Calculated properties

When Sc5IrNi4 (space group P4/mmm) is calculated with r2SCAN+rVV10, the mean atomic volume is 15.6 Å^3/atom.

We ran r²SCAN on Cu₂ZnSiS₃Se (010) (space group Cm, monoclinic) (7.4 Å thick layer) and found that its calculated Eg is 2.03 eV.